Simulation summary

According to HSE06, AgCuIn2 (I4/mmm, no. 139) has a density of electronic states g(E) within roughly 0.2 eV on either side of the Fermi level of 0.272 states/eV per atom and a mean Fermi speed of 12.70 10⁵ m/s. According to r2SCAN, Y2N (I41/amd) (remark: without LO-TO splitting) has a highest phonon wavenumber at q = 0 (without LO–TO splitting) of 364 cm-1. At the r2SCAN level, Sn2Pb3Si3 (Cmm2, no. 35) shows an a of 8.772 Å, a b lattice parameter of 8.869 Å, a c of 6.367 Å, a density ρ of 6.324 g/cm^3, a nearest-neighbor distance averaged over all atoms of 2.596 Å and a minimum distance from Si to its nearest neighbors of 2.446 Å. At the PBEsol level, Hf2TiS2Se4 (P3m1) (-1.5% biaxial strain in the (0001) plane) shows a density of electronic states g(E) within roughly 0.2 eV on either side of the Fermi level of 0.160 states/eV per atom. According to r2SCAN+SOC, MgZrZn (P4/nmm, no. 129) has a density of electronic states g(E) within roughly 0.4 eV on either side of the Fermi level of 0.544 states/eV per atom. At the optB88-vdW level, BaRh2Sb (R-3m) shows a calculated bandgap energy of 0.0 eV. According to PBEsol, HfSe (P6_3/mmc, no. 194) has an orientationally averaged unscreened plasma frequency of 3.544 eV, an in-plane Drude plasma frequency of 3.502 eV, a ħω_p,c of 3.626 eV, a ⟨ρλ⟩ (orientational average) of 24.82 10⁻¹⁶ Ω m², a product of resistivity and electron mean free path in the ab plane of 23.69 10⁻¹⁶ Ω m² and a ρλ along the c-axis of 27.44 10⁻¹⁶ Ω m². At the PBEsol level, KAlSbH (R3m, no. 160) ((0001) in-plane biaxial strain of +2%) shows a cell volume per atom of 26 Å3/atom. At the HSE06+D3(BJ) level, HfSn2S6 (R-3, no. 148) shows a calculated E_g (direct) of 1.867 eV. According to rVV10, Cu2SiCl6 (R3, no. 146) has a Voigt–Reuss–Hill shear modulus of 9.17 GPa, a Hill-averaged Young's modulus of 24.62 GPa, a C11 of 57.26 GPa, a C12 of 30.02 GPa and a C13 of 9.16 GPa. At the r2SCAN level, ordered Ba0.5Sr0.5Mg2 (F-43m, no. 216) shows a heat of formation of -0.1 eV/atom. According to r2SCAN, Sr2YLuAg2Se6 (Cm, no. 8) has a frequency of the lowest Γ-point optical mode (negative values denote imaginary frequencies) of 10.59 cm-1.